Task: estimate the GGA-PBEsol result for RaAuSF in No. 129.
Answer: V/N 21.3 Å³/atom